Relaxed structures from a DFT study of Ge on Se's site in MgZn3Se4 (P-43m)

They can include metastable forms and reference structures, such as a clean host or a free molecule. Learned potentials proposed many of the starting structures, and made any amorphous part.

A periodic cell (GeMg6Se23Zn18, charge +2), relaxed in r2SCAN with forces of up to 0.12 eV/Å left:
48
Lattice="-5.7376 -5.7376 5.7376 -5.7376 5.7376 5.7376 -5.7376 0 -11.4751" pbc="T T T"
Se -7.291 1.332 -7.228
Zn -8.282 -2.503 -6.134
Zn -8.634 2.763 -5.84
Mg -11.47 0.017 -5.702
Mg -5.737 0.046 -5.659
Se -7.235 -1.466 -4.268
Se -10.011 1.541 -4.275
Se -12.803 -1.551 -4.201
Zn -5.736 -2.853 -2.885
Zn -2.853 0.001 -2.86
Zn -8.566 0.118 -2.923
Zn -11.436 2.973 -2.905
Ge -9.608 -4.729 -2.616
Zn -11.506 -2.815 -2.495
Se -7.348 -4.212 -1.53
Se -4.287 -1.451 -1.481
Se -15.652 -1.421 -1.49
Se -9.863 -1.351 -1.478
Se -12.893 1.487 -1.535
Se -7.195 1.57 -1.502
Se -9.993 4.425 -1.502
Mg -11.312 0.122 -0.074
Mg -5.747 0.057 -0.046
Zn -8.518 2.977 0.019
Zn -8.542 -2.747 0.08
Se -12.549 -1.782 1.094
Se -4.276 1.535 1.409
Se -9.916 -4.255 1.466
Se -7.145 -1.389 1.498
Se -1.494 -1.449 1.452
Se -9.959 1.575 1.454
Se -7.151 4.327 1.497
Zn -14.184 -0.277 1.58
Zn -5.712 -2.902 2.795
Zn -2.964 0.016 2.751
Zn -11.306 -2.891 2.949
Zn -8.557 0.087 2.861
Zn -5.7 2.887 2.858
Se -4.322 -1.438 4.212
Se -7.206 -4.195 4.254
Se -9.943 -1.379 4.269
Se -7.151 1.512 4.279
Mg -5.937 5.554 5.489
Mg -11.529 0.022 5.663
Zn -8.619 2.865 5.69
Zn -8.573 -2.795 5.765
Se -9.997 1.45 7.142
Zn -8.553 -0.002 8.49

A periodic cell (GeMg6Se23Zn18, charge +2), relaxed in r2SCAN:
48
Lattice="-5.7376 -5.7376 5.7376 -5.7376 5.7376 5.7376 -5.7376 0 -11.4751" pbc="T T T"
Se -7.285 -1.503 -9.923
Se -10.045 -1.576 -7.096
Se -7.474 1.34 -7.066
Mg -5.578 0.171 -5.888
Zn -8.796 2.854 -5.684
Zn -8.429 -2.703 -5.585
Se -6.933 -1.25 -4.333
Se -12.982 -1.499 -4.198
Se -10.085 1.444 -4.216
Ge -9.586 -3.425 -3.469
Zn -8.403 0.155 -2.979
Zn -2.875 -0.005 -2.894
Zn -11.898 -3.176 -2.813
Zn -11.563 2.79 -2.834
Se -7.433 -4.19 -1.816
Se -9.805 -1.485 -1.718
Se -4.246 -1.516 -1.513
Se -7.114 1.54 -1.483
Se -10.022 4.178 -1.476
Se -13.035 1.469 -1.401
Mg -11.442 -0.048 -0.175
Mg -5.686 -0.004 -0.059
Zn -8.541 -2.756 0.023
Zn -8.563 2.824 0.026
Se -12.848 -1.589 1.304
Se -9.895 -4.2 1.405
Se -9.979 1.365 1.37
Se -7.21 4.292 1.439
Se -7.125 -1.441 1.46
Se -4.294 1.461 1.475
Zn -11.36 2.897 2.687
Zn -11.361 -2.881 2.837
Zn -5.734 -2.894 2.885
Zn -3.045 -0.092 2.9
Zn -8.561 -0.001 2.854
Zn -5.758 2.859 2.85
Zn -14.013 -0.566 3.059
Se -10.019 -1.407 4.245
Se -7.288 -4.204 4.272
Se -7.196 1.463 4.274
Se -4.32 4.302 4.29
Mg -6.082 5.525 5.548
Mg -11.544 0.035 5.668
Zn -8.621 2.832 5.731
Zn -8.687 -2.818 5.776
Mg -5.775 -0.044 5.763
Se -10.068 1.458 7.17
Zn -8.678 0.029 8.612

A periodic cell (GeMg6Se23Zn18, charge +4), relaxed in r2SCAN with forces of up to 0.10 eV/Å left:
48
Lattice="-5.7376 -5.7376 5.7376 -5.7376 5.7376 5.7376 -5.7376 0 -11.4751" pbc="T T T"
Se -7.115 -1.359 -9.848
Ge -5.45 0.351 -8.954
Se -7.145 1.419 -7.268
Zn -8.282 -2.507 -6.092
Mg -5.731 0.043 -5.561
Zn -8.726 3.052 -5.59
Se -9.956 1.471 -4.301
Se -7.235 -1.475 -4.229
Zn -8.588 0.061 -2.855
Zn -2.85 0.127 -2.905
Zn -11.414 2.721 -2.875
Zn -11.8 -2.384 -2.559
Se -7.152 -4.188 -1.457
Se -15.634 -1.457 -1.545
Se -9.946 -1.44 -1.467
Se -4.245 -1.364 -1.518
Se -12.904 1.455 -1.462
Se -7.21 1.564 -1.507
Se -10.074 4.391 -1.542
Mg -5.783 0.03 -0.052
Zn -8.578 -2.85 0.036
Mg -11.355 0.082 0.019
Zn -8.4 2.8 0.185
Se -4.274 1.509 1.348
Se -12.832 -1.46 1.415
Se -7.203 -1.417 1.443
Se -9.981 -4.195 1.471
Se -9.952 1.536 1.493
Se -7.14 4.381 1.496
Zn -5.751 -2.806 2.8
Zn -3.08 0.097 2.836
Zn -5.646 2.882 2.765
Zn -11.377 -2.829 2.911
Zn -8.554 0.033 2.863
Zn -11.409 2.906 2.851
Zn -13.85 -0.297 3.193
Se -7.159 -4.184 4.249
Se -4.312 -1.419 4.249
Se -7.133 1.566 4.23
Se -9.964 -1.385 4.266
Mg -6.322 5.121 5.061
Zn -8.805 2.73 5.492
Zn -8.61 -2.838 5.673
Mg -5.742 0.068 5.725
Mg -11.396 0.079 5.753
Se -7.24 -1.399 7.144
Se -9.963 1.577 7.216
Zn -8.587 0.1 8.535

A periodic cell (GeMg12Se47Zn36, charge +4), relaxed in r2SCAN:
96
Lattice="5.7376 11.4751 5.7376 5.7376 5.7376 -11.4751 -5.7376 11.4751 -5.7376" pbc="T T T"
Ge 0.262 17.48 -14.69
Se 4.239 12.952 -12.951
Se 1.343 15.804 -13.027
Se 4.251 18.713 -12.938
Mg 5.748 11.512 -11.46
Mg 5.709 22.889 -11.477
Zn 2.822 20.042 -11.403
Mg -0.009 17.205 -11.296
Zn 3.068 14.137 -11.225
Se 4.173 10.068 -10.049
Se 1.411 12.948 -9.981
Se 7.185 12.987 -9.996
Se -1.504 15.718 -9.972
Se 4.262 15.791 -9.982
Se 7.17 18.721 -10.029
Se 4.236 21.455 -10.008
Se 7.198 24.342 -10.003
Se 1.465 18.674 -9.941
Zn 2.835 11.548 -8.557
Zn 0.009 14.383 -8.568
Zn 5.724 14.373 -8.596
Zn 5.707 20.071 -8.599
Zn 2.869 22.897 -8.584
Zn 8.589 22.884 -8.573
Zn 5.716 25.564 -8.593
Zn 2.859 17.218 -8.53
Zn 0.015 20.064 -8.523
Zn 5.347 9.099 -8.259
Se 4.342 7.097 -7.287
Se 1.471 9.985 -7.214
Se 7.227 10.032 -7.177
Se -1.468 12.904 -7.225
Se 4.285 12.959 -7.189
Se 1.456 15.741 -7.173
Se 7.213 15.801 -7.21
Se 4.265 18.684 -7.193
Se 9.953 18.743 -7.206
Se 1.467 21.48 -7.179
Se 7.163 21.47 -7.189
Se 4.225 24.379 -7.156
Mg 10.847 16.619 -6.348
Zn -2.551 14.676 -6.085
Zn 8.338 14.077 -5.985
Mg 0.016 11.481 -5.729
Mg 5.739 11.511 -5.679
Zn 2.853 14.335 -5.728
Mg 0 17.212 -5.711
Mg 5.683 17.199 -5.719
Zn 2.865 20.07 -5.738
Zn 8.508 20.058 -5.725
Mg 5.708 22.906 -5.701
Zn 2.675 8.811 -5.493
Se 1.473 7.161 -4.255
Se -1.43 9.916 -4.307
Se 1.488 12.91 -4.27
Se 4.243 15.73 -4.267
Se 1.491 18.653 -4.281
Se 7.125 18.697 -4.254
Se 4.31 10.001 -4.222
Se 7.219 12.963 -4.204
Se -1.489 15.723 -4.234
Se 4.228 21.472 -4.238
Se 10.036 15.794 -4.095
Zn 0.059 20.056 -2.95
Zn 0.054 14.311 -2.903
Zn 5.673 14.365 -2.856
Zn 2.854 17.185 -2.867
Zn 2.822 22.966 -2.899
Zn 2.916 5.773 -2.834
Zn 0.06 8.578 -2.827
Zn 2.885 11.485 -2.832
Zn 8.342 17.206 -2.848
Zn 5.654 20.081 -2.832
Zn -2.418 11.1 -2.536
Se 1.424 4.298 -1.495
Se 1.469 10.017 -1.458
Se 4.265 12.945 -1.454
Se 1.445 15.728 -1.484
Se -1.437 18.673 -1.494
Se 4.24 18.651 -1.455
Se 1.493 21.445 -1.463
Se 4.266 7.214 -1.417
Se 7.158 15.709 -1.42
Zn 2.867 8.638 0.023
Mg 0.017 11.491 0.005
Mg 5.722 11.468 0.001
Zn 2.856 14.349 -0.019
Zn 8.584 14.33 0.023
Mg 5.689 17.2 0.023
Zn 2.829 19.995 0.008
Se 4.265 10.021 1.503
Se 7.18 12.943 1.467
Se 4.243 15.727 1.485
Zn 2.844 5.783 2.82
Zn 2.833 11.552 2.79
Zn 5.733 14.338 2.835

A periodic cell (GeMg6Se23Zn18, charge +4), relaxed in r2SCAN with forces of up to 0.11 eV/Å left:
48
Lattice="-5.7376 -5.7376 5.7376 -5.7376 5.7376 5.7376 -5.7376 0 -11.4751" pbc="T T T"
Se -7.188 1.452 -7.189
Se -10.12 -1.647 -7.023
Zn -8.065 -2.55 -6.079
Mg -5.625 0.052 -5.727
Zn -8.598 2.865 -5.708
Ge -11.251 -3.176 -5.35
Se -7.106 -1.434 -4.26
Se -9.943 1.463 -4.293
Se -12.983 4.165 -4.18
Zn -3.096 -0.3 -3.143
Zn -8.555 0.03 -2.908
Zn -11.328 2.833 -2.891
Zn -5.704 2.829 -2.878
Zn -11.738 -2.548 -2.552
Se -7.215 -4.259 -1.554
Se -15.672 -1.504 -1.508
Se -9.916 -1.478 -1.521
Se -4.262 -1.513 -1.46
Se -12.815 1.408 -1.518
Se -7.181 1.47 -1.511
Se -9.981 4.248 -1.454
Mg -5.771 -0.032 -0.068
Zn -8.559 -2.91 -0.025
Mg -11.343 -0.015 0.017
Zn -8.554 2.817 -0.013
Se -12.852 -1.518 1.387
Se -7.218 -1.459 1.433
Se -4.319 1.433 1.438
Se -7.137 4.248 1.434
Se -9.923 -4.244 1.484
Se -9.933 1.465 1.455
Zn -2.613 0.268 2.585
Zn -5.746 -2.854 2.687
Zn -11.407 2.799 2.818
Zn -5.714 2.842 2.844
Zn -8.584 -0.002 2.854
Zn -13.979 -0.383 3.125
Se -10.038 -1.422 4.21
Se -7.209 1.509 4.237
Se -7.131 -4.106 4.399
Mg -6.247 5.157 5.255
Zn -8.85 -2.806 5.731
Mg -11.496 0.03 5.681
Mg -5.746 0.162 5.729
Zn -8.643 2.807 5.728
Se -7.242 -1.429 7.131
Se -10.025 1.446 7.18
Zn -8.723 0.165 8.714

A periodic cell (GeMg12Se47Zn36, charge +4), relaxed in r2SCAN:
96
Lattice="5.7376 11.4751 5.7376 5.7376 5.7376 -11.4751 -5.7376 11.4751 -5.7376" pbc="T T T"
Zn 3.202 16.834 -13.985
Se 4.241 12.966 -12.957
Se 1.428 15.704 -12.895
Se 4.248 18.699 -12.947
Se 4.285 24.415 -12.919
Mg 5.733 22.903 -11.466
Zn 2.902 14.349 -11.427
Mg 0.009 17.209 -11.42
Mg 5.743 17.258 -11.449
Zn 2.839 20.029 -11.399
Se 4.356 9.944 -10.092
Se 1.462 12.943 -10.029
Se 7.237 13.011 -9.966
Se -1.484 15.714 -9.978
Se 4.281 15.767 -9.99
Se 1.445 18.665 -9.959
Se 7.219 18.718 -9.973
Se 4.253 21.454 -10.003
Se 7.19 24.386 -10.002
Zn 8.324 16.931 -8.862
Zn 8.6 11.535 -8.598
Zn 0.054 14.362 -8.601
Zn 5.719 14.374 -8.588
Zn 2.858 17.201 -8.584
Zn 0.017 20.098 -8.566
Zn 5.679 20.069 -8.575
Zn 2.872 22.909 -8.58
Zn 8.591 22.948 -8.601
Zn 5.751 25.757 -8.599
Zn 2.661 11.706 -8.378
Zn 5.368 8.921 -8.122
Se -1.419 12.882 -7.251
Se 1.479 9.975 -7.207
Se 7.242 10.003 -7.187
Se 4.312 12.945 -7.169
Se 1.479 15.723 -7.18
Se 4.249 18.664 -7.195
Se 1.474 21.466 -7.178
Se 7.171 21.501 -7.224
Se 4.264 24.414 -7.206
Se 4.189 7.143 -7.141
Se 7.217 15.716 -7.13
Mg 10.926 16.634 -6.283
Zn -2.42 14.646 -6.064
Zn 2.85 8.628 -5.657
Mg 0.036 11.459 -5.705
Mg 5.758 11.464 -5.674
Zn 8.596 14.248 -5.655
Zn 2.887 14.353 -5.698
Mg 0.039 17.202 -5.706
Mg 5.698 17.213 -5.725
Zn 2.865 20.063 -5.736
Zn 8.387 20.108 -5.705
Mg 5.699 22.942 -5.735
Se 1.434 7.202 -4.252
Se -1.444 9.965 -4.287
Se 1.499 12.916 -4.272
Se 1.506 18.645 -4.265
Se 4.257 21.476 -4.27
Se 4.274 9.991 -4.237
Se 7.201 12.91 -4.211
Se -1.463 15.738 -4.211
Se 4.281 15.727 -4.246
Se 9.981 15.723 -4.203
Se 7.154 18.678 -4.237
Zn 3.072 5.95 -3.04
Zn 0.067 14.285 -2.877
Zn 5.721 14.324 -2.85
Zn 2.877 17.172 -2.853
Zn 8.519 17.189 -2.881
Zn 0.073 19.991 -2.871
Zn 5.674 20.092 -2.85
Zn 2.862 22.942 -2.921
Zn 0.034 8.618 -2.822
Zn 2.877 11.463 -2.846
Se 4.266 12.927 -1.458
Se 1.46 15.714 -1.467
Se 7.185 15.73 -1.456
Se 4.251 18.677 -1.459
Se 1.53 21.454 -1.482
Se 1.39 4.227 -1.389
Se 4.289 7.212 -1.41
Se 1.469 10.027 -1.432
Mg 0.017 5.94 0.018
Zn 2.889 8.645 0.011
Mg 5.742 11.477 -0.02
Zn 2.884 14.33 -0.029
Zn 8.609 14.349 -0.042
Mg 5.727 17.215 -0.025
Zn 2.854 20.015 0.038
Ge 0.304 2.563 0.291
Se 7.229 12.941 1.435
Se 4.239 15.774 1.442
Se 4.334 9.993 1.505
Zn 5.771 14.393 2.645
Se 4.362 13.135 4.354

A periodic cell (GeMg6Se23Zn18, charge +4), relaxed in r2SCAN with forces of up to 0.13 eV/Å left:
48
Lattice="-5.7376 -5.7376 5.7376 -5.7376 5.7376 5.7376 -5.7376 0 -11.4751" pbc="T T T"
Se -7.232 -1.476 -9.961
Se -7.303 1.381 -7.171
Zn -8.263 -2.536 -6.29
Mg -5.685 0.054 -5.777
Zn -8.703 2.843 -5.746
Se -10.041 1.452 -4.3
Se -7.269 -1.576 -4.22
Se -4.303 1.404 -4.218
Ge -8.958 -3.222 -3.22
Zn -8.608 0.185 -2.88
Zn -11.474 2.835 -2.944
Zn -2.842 -0.014 -2.847
Zn -5.703 2.845 -2.845
Zn -12.046 -2.537 -2.527
Se -7.288 -4.212 -1.56
Se -12.913 1.383 -1.554
Se -9.965 -1.574 -1.546
Se -4.24 -1.461 -1.452
Se -7.196 1.482 -1.467
Se -10.067 4.182 -1.428
Mg -5.75 -0.023 -0.023
Zn -8.567 2.841 0.042
Mg -11.508 0.059 0.059
Zn -8.629 -2.904 0.239
Se -12.907 -1.558 1.393
Se -9.938 1.397 1.441
Se -4.328 1.48 1.426
Se -7.204 -1.457 1.467
Se -7.223 4.283 1.463
Zn -5.769 -2.887 2.834
Zn -2.971 0.024 2.763
Zn -5.749 2.858 2.843
Zn -8.56 -0.025 2.912
Zn -11.209 2.836 2.851
Zn -13.99 -0.541 3.211
Se -10.027 -1.452 4.238
Se -4.335 -1.433 4.217
Se -7.235 -4.212 4.256
Se -7.204 1.488 4.255
Mg -6.027 5.478 5.461
Zn -8.7 -2.898 5.711
Mg -5.777 0.018 5.716
Zn -8.588 2.849 5.728
Mg -11.404 -0.071 5.81
Se -7.29 -1.442 7.139
Se -10.044 1.522 7.171
Zn -8.713 0.029 8.515
Se -9.983 -1.467 9.97

A periodic cell (GeMg12Se47Zn36, charge +4), relaxed in r2SCAN:
96
Lattice="5.7376 11.4751 5.7376 5.7376 5.7376 -11.4751 -5.7376 11.4751 -5.7376" pbc="T T T"
Se 1.418 15.684 -12.885
Mg 5.743 11.522 -11.467
Zn 2.886 14.277 -11.433
Mg -0.008 17.202 -11.419
Zn 2.865 20.05 -11.201
Se 4.214 10.051 -10.063
Se 1.444 12.925 -10.029
Se -1.488 15.727 -9.999
Se 4.246 15.74 -9.999
Se 4.294 21.5 -9.961
Se 7.215 24.399 -9.995
Se 1.435 18.634 -9.932
Zn 0.031 14.347 -8.662
Zn 2.806 11.509 -8.608
Zn 5.748 14.392 -8.577
Zn 5.744 20.066 -8.564
Zn 2.85 22.943 -8.558
Zn 8.609 22.924 -8.6
Zn 5.726 25.743 -8.614
Zn 2.891 17.192 -8.547
Zn 5.19 8.959 -8.243
Se 7.276 9.93 -7.266
Se -1.42 12.878 -7.262
Se 4.209 7.142 -7.152
Se 1.474 9.993 -7.223
Se 4.28 12.936 -7.246
Se 1.466 15.699 -7.196
Se 7.229 15.757 -7.194
Se 4.274 18.669 -7.193
Se 9.985 18.735 -7.222
Se 1.468 21.465 -7.188
Se 7.2 21.485 -7.207
Se 4.26 24.411 -7.199
Zn -2.506 14.699 -6.282
Mg 0.105 17.309 -5.825
Mg 5.71 22.926 -5.751
Zn 2.807 8.614 -5.703
Mg 0.056 11.466 -5.745
Zn 2.929 14.355 -5.746
Zn 8.595 14.356 -5.715
Mg 5.74 17.204 -5.733
Zn 2.873 20.068 -5.74
Zn 8.524 20.054 -5.747
Mg 5.654 11.573 -5.634
Se 1.445 7.185 -4.294
Se -1.41 9.938 -4.332
Se 4.281 9.962 -4.273
Se 1.548 12.899 -4.304
Se 7.237 12.934 -4.262
Se 4.291 15.728 -4.27
Se 7.184 18.683 -4.262
Se 4.262 21.462 -4.278
Se -1.522 15.671 -4.199
Se 10.002 15.737 -4.212
Se 1.479 18.671 -4.245
Ge -3.189 14.001 -3.196
Zn 2.844 22.929 -2.953
Zn 2.866 5.771 -2.931
Zn 0.04 8.538 -2.854
Zn 0.288 14.318 -2.87
Zn 5.742 14.329 -2.869
Zn 2.917 17.206 -2.892
Zn 8.521 17.193 -2.89
Zn 0.02 20.088 -2.892
Zn 5.716 20.081 -2.875
Zn 5.73 8.615 -2.815
Zn 2.931 11.455 -2.848
Zn -2.502 10.923 -2.515
Se 1.412 4.315 -1.52
Se -1.472 7.2 -1.472
Se 4.231 7.198 -1.46
Se 1.476 10.003 -1.496
Se 4.286 12.933 -1.467
Se -1.521 12.993 -1.529
Se 7.197 15.724 -1.475
Se 4.276 18.671 -1.481
Se 1.52 21.471 -1.477
Se 1.521 15.768 -1.44
Se -1.423 18.713 -1.427
Zn 2.9 8.656 0.005
Mg 5.745 11.467 -0.001
Zn 2.919 14.333 0.009
Zn 8.597 14.34 -0.018
Mg 0.017 17.198 0.019
Mg 5.722 17.188 -0.028
Zn 2.85 19.999 -0.021
Mg 0.118 11.375 0.116
Se 1.448 7.268 1.445
Se 4.281 10.021 1.486
Se 7.209 12.947 1.451
Se 1.476 12.977 1.472
Se 4.27 15.75 1.469
Zn 5.724 14.315 2.795
Zn 2.871 5.996 2.869
Zn 2.856 11.485 2.854
Mg 5.443 11.19 5.444

A periodic cell (GeMg12Se47Zn36, charge +1, net moment 1 μB), relaxed in r2SCAN:
96
Lattice="5.7376 11.4751 5.7376 5.7376 5.7376 -11.4751 -5.7376 11.4751 -5.7376" pbc="T T T"
Ge 1.668 19.156 -15.266
Se 1.574 21.108 -13.333
Se 1.475 15.792 -12.98
Se 4.243 12.939 -12.939
Mg 5.722 11.473 -11.471
Zn 2.858 14.362 -11.491
Mg -0.018 17.214 -11.494
Zn 2.953 20.008 -11.525
Se 4.078 10.095 -10.084
Se 1.494 18.671 -10.063
Se 4.243 21.487 -10.064
Se 1.414 13.002 -10.026
Se 4.302 15.723 -10.032
Se -1.502 15.754 -10.022
Se 7.18 24.428 -10.007
Zn 5.17 8.317 -8.925
Zn 2.903 17.206 -8.656
Zn 0.027 20.072 -8.651
Zn 2.845 22.953 -8.653
Zn -2.91 11.521 -8.561
Zn 2.768 11.54 -8.597
Zn 5.766 14.318 -8.638
Zn -0.013 14.399 -8.603
Zn 8.614 17.204 -8.597
Zn 5.696 20.083 -8.646
Zn 8.578 22.956 -8.609
Zn 5.728 25.822 -8.604
Se 4.319 12.885 -7.251
Se 4.088 7.132 -7.152
Se 1.435 10.021 -7.204
Se -1.462 12.968 -7.178
Se 1.53 15.735 -7.236
Se 7.204 15.731 -7.22
Se 4.252 18.693 -7.227
Se 9.968 18.738 -7.184
Se 1.472 21.481 -7.235
Se 7.11 21.523 -7.25
Se 4.223 24.435 -7.239
Mg 5.799 11.27 -5.959
Zn 2.928 14.31 -5.779
Zn 8.581 14.314 -5.757
Mg 5.721 17.209 -5.775
Mg 0.145 17.297 -5.79
Zn 8.463 20.119 -5.791
Zn -2.91 8.633 -5.714
Zn 2.781 8.62 -5.697
Mg -0.005 11.481 -5.721
Zn -2.695 14.464 -5.708
Mg 11.312 17.28 -5.652
Zn 2.89 20.128 -5.739
Mg 5.68 22.988 -5.738
Se 7.158 12.832 -4.403
Se 1.425 7.179 -4.251
Se -1.472 10.017 -4.254
Se 4.316 9.977 -4.349
Se 1.534 12.917 -4.309
Se 4.272 15.736 -4.296
Se -1.263 15.817 -4.283
Se 7.149 18.687 -4.28
Se 9.937 15.729 -4.234
Se 1.506 18.758 -4.223
Se 4.237 21.535 -4.231
Zn 5.709 14.253 -2.952
Zn 0.001 2.888 -2.852
Zn 2.856 5.735 -2.859
Zn -0.018 8.587 -2.851
Zn 2.92 11.439 -2.913
Zn 0.137 14.337 -2.886
Zn -2.782 17.196 -2.949
Zn 2.906 17.236 -2.876
Zn 8.462 17.161 -2.857
Zn 5.7 20.102 -2.865
Zn -2.7 11.514 -2.771
Zn -0.006 20.132 -2.823
Se 4.311 7.196 -1.503
Se 1.531 9.959 -1.51
Se 4.27 12.907 -1.488
Se 7.106 15.669 -1.492
Se 1.53 15.76 -1.464
Se -1.474 18.667 -1.475
Se 1.484 4.253 -1.412
Se -1.261 12.929 -1.414
Se 4.249 18.724 -1.44
Se 1.412 21.597 -1.351
Zn 2.917 8.582 -0.018
Mg 0.136 11.399 0.036
Mg 5.747 11.462 -0.009
Zn 2.894 14.325 -0.004
Zn 8.565 14.342 -0.008
Mg 0.015 17.206 -0.02
Mg 5.698 17.196 -0.008
Se 1.505 7.179 1.446
Se 4.276 10.009 1.476
Se 7.177 12.95 1.48
Se 1.497 12.953 1.493
Se 4.257 15.742 1.492

A periodic cell (GeMg6Se23Zn18, charge +1, net moment 1 μB), relaxed in r2SCAN:
48
Lattice="-5.7376 -5.7376 5.7376 -5.7376 5.7376 5.7376 -5.7376 0 -11.4751" pbc="T T T"
Se -7.185 -1.419 -9.985
Se -7.244 1.465 -7.159
Zn -8.584 -2.962 -5.958
Mg -5.807 -0.033 -5.7
Zn -8.607 2.869 -5.712
Se -12.915 -1.486 -4.266
Se -10.001 1.471 -4.292
Se -7.313 -1.531 -4.244
Ge -9.74 -3.933 -4.064
Zn -5.72 -2.824 -2.864
Zn -2.896 0.025 -2.889
Zn -11.41 2.894 -2.92
Zn -5.733 2.867 -2.853
Zn -11.511 -2.893 -2.772
Zn -8.635 0.025 -2.84
Se -12.868 1.461 -1.593
Se -7.242 -4.205 -1.469
Se -15.673 -1.449 -1.501
Se -4.263 -1.437 -1.46
Se -7.218 1.486 -1.469
Se -10.031 -1.417 -1.418
Se -10.032 4.274 -1.436
Zn -8.657 -2.832 0.039
Mg -5.753 0.019 -0.001
Mg -11.506 0.059 0.028
Zn -8.594 2.867 0.025
Se -4.27 1.497 1.445
Se -10.051 -4.274 1.46
Se -12.946 -1.457 1.478
Se -7.234 -1.435 1.465
Se -10.017 1.504 1.487
Se -7.206 4.296 1.477
Zn -5.726 -2.822 2.805
Zn -5.72 2.883 2.849
Zn -8.611 0.04 2.881
Zn -2.883 0.062 2.856
Zn -14.273 -0.095 2.976
Se -7.235 -4.174 4.221
Se -4.262 -1.452 4.215
Se -10.018 -1.437 4.258
Se -7.179 1.497 4.268
Mg -5.985 5.529 5.417
Zn -8.628 -2.807 5.748
Mg -11.491 0.02 5.723
Mg -5.73 -0.011 5.725
Zn -8.583 2.89 5.721
Se -10.004 1.501 7.167
Zn -8.583 0.028 8.519

A periodic cell (GeMg12Se47Zn36, charge +1, net moment 1 μB), relaxed in r2SCAN:
96
Lattice="5.7376 11.4751 5.7376 5.7376 5.7376 -11.4751 -5.7376 11.4751 -5.7376" pbc="T T T"
Zn 2.956 17.084 -14.247
Se 1.463 15.716 -12.928
Se 4.237 18.712 -12.946
Zn 2.906 14.305 -11.472
Mg 0 17.214 -11.464
Mg 5.728 17.199 -11.469
Zn 2.859 8.641 -11.439
Zn 2.848 20.107 -11.416
Se 4.297 9.983 -9.972
Se 1.496 12.919 -10.033
Se 7.199 12.947 -10.004
Se -1.461 15.732 -10.019
Se 4.262 15.739 -10.004
Se 1.46 18.675 -9.994
Se 4.281 21.485 -9.991
Zn 0.065 14.361 -8.665
Zn 2.837 5.762 -8.591
Zn 2.875 11.461 -8.602
Zn 8.581 11.496 -8.587
Zn 5.728 14.336 -8.601
Zn 2.862 17.205 -8.601
Zn 5.734 20.07 -8.599
Zn 2.862 22.939 -8.607
Zn 5.758 25.773 -8.601
Zn 5.706 8.569 -8.489
Se -1.373 12.896 -7.321
Se 4.223 7.193 -7.15
Se 1.471 9.994 -7.215
Se 4.262 12.941 -7.201
Se 1.462 15.743 -7.2
Se 7.218 15.746 -7.212
Se 4.27 18.668 -7.213
Se 1.467 21.471 -7.213
Se 7.217 21.473 -7.215
Se 4.275 24.407 -7.215
Se 7.208 10.04 -7.15
Zn -2.836 14.214 -5.943
Zn 2.866 20.064 -5.758
Mg 5.747 22.939 -5.753
Zn 2.881 25.816 -5.76
Zn 2.842 8.619 -5.712
Mg 0.018 11.466 -5.749
Mg 5.707 11.497 -5.699
Zn 2.863 14.339 -5.74
Zn 8.591 14.333 -5.736
Mg -0.052 17.165 -5.733
Mg 5.733 17.202 -5.742
Se 1.458 7.197 -4.275
Se -1.456 9.987 -4.284
Se 4.257 10.001 -4.253
Se 1.464 12.934 -4.273
Se 7.21 12.951 -4.259
Se -1.563 15.668 -4.253
Se 4.267 15.735 -4.275
Se 1.447 18.651 -4.296
Se 7.204 18.678 -4.282
Se 4.283 21.45 -4.306
Se 10.021 15.751 -4.228
Ge -4.007 13.258 -4.059
Zn 2.908 22.952 -2.953
Zn 2.884 5.745 -2.897
Zn 0.014 8.576 -2.859
Zn 5.725 8.597 -2.858
Zn 2.859 11.467 -2.863
Zn 0.015 14.343 -2.888
Zn 5.726 14.341 -2.868
Zn 2.863 17.202 -2.887
Zn 0.012 20.061 -2.901
Zn 5.742 20.073 -2.878
Se 1.487 4.261 -1.509
Se -1.448 7.176 -1.47
Se 4.26 7.197 -1.461
Se 1.454 10.005 -1.468
Se 4.264 12.936 -1.475
Se 1.46 15.742 -1.485
Se 7.208 15.737 -1.48
Se -1.458 18.692 -1.467
Se 4.269 18.669 -1.487
Se 1.543 21.463 -1.504
Mg 0.021 5.703 0.011
Zn 2.858 8.602 -0.005
Mg 5.735 11.466 -0.017
Zn 2.863 14.338 -0.022
Mg 0 17.201 -0.005
Mg 5.741 17.208 -0.019
Zn 2.888 20.031 0.01
Se 7.215 12.94 1.438
Se 4.262 15.744 1.436
Se 4.27 10.005 1.468
Se 1.458 12.947 1.452
Se 1.476 18.661 1.464
Zn 2.851 11.482 2.84
Zn 5.765 14.371 2.804
Zn 2.882 17.195 2.864
Se 4.26 13.011 4.24
Mg 5.47 11.198 5.409

A periodic cell (GeMg6Se23Zn18, net moment 2 μB), relaxed in r2SCAN:
48
Lattice="-5.7376 -5.7376 5.7376 -5.7376 5.7376 5.7376 -5.7376 0 -11.4751" pbc="T T T"
Se -7.267 1.457 -7.135
Zn -8.633 -2.961 -5.847
Mg -11.459 -0.03 -5.744
Mg -5.767 -0.003 -5.699
Zn -8.638 2.893 -5.708
Se -12.902 -1.519 -4.263
Se -7.24 -1.493 -4.279
Se -10.011 1.465 -4.276
Ge -9.938 -4.145 -4.218
Zn -5.76 -2.851 -2.876
Zn -8.61 -0.013 -2.876
Zn -2.881 -0.006 -2.87
Zn -11.462 2.88 -2.911
Zn -5.753 2.874 -2.858
Zn -11.497 -2.947 -2.752
Se -12.899 1.458 -1.551
Se -4.271 -1.474 -1.467
Se -7.224 1.472 -1.467
Se -7.218 -4.242 -1.439
Se -10.021 -1.445 -1.438
Se -10.042 4.245 -1.424
Zn -8.634 -2.846 0.021
Mg -11.507 0.024 0.015
Mg -5.735 0.012 -0.009
Zn -8.613 2.852 0.027
Se -1.453 -1.443 1.445
Se -10.024 -4.259 1.477
Se -7.207 -1.455 1.461
Se -12.979 -1.44 1.498
Se -10.018 1.465 1.495
Se -4.262 1.482 1.45
Se -7.207 4.265 1.479
Zn -5.724 -2.855 2.841
Zn -2.858 0.02 2.843
Zn -8.605 -0.005 2.875
Zn -5.734 2.853 2.868
Zn -14.364 -0.03 2.987
Se -7.204 -4.252 4.234
Se -4.252 -1.454 4.216
Se -10.011 -1.466 4.274
Se -7.197 1.462 4.274
Zn -8.592 -2.864 5.726
Mg -11.478 0.001 5.747
Zn -8.594 2.865 5.734
Se -9.991 1.465 7.198
Zn -8.576 -0.026 8.57
Se -9.997 -1.463 9.982
Mg -11.485 0.001 11.407
